Simulation summary

Formula; System; Theory; Remark; Shortest bond from adsorbate N to surface Al [Å]; Longest C-H bond length within the adsorbate [Å]; C-N bond length within the adsorbate [Å]
N(CH₃)₂ adsorbate on Al-terminated Al₃Ta(110) bearing 8.6 O atoms nm⁻²; 1.4 nm² of surface per periodic cell; rev-vdW-DF2; "the surface itself rearranges; the layer rearranges into a lower form than its reference; the search may have missed a lower arrangement of the layer"; 1.97; 1.10; 1.49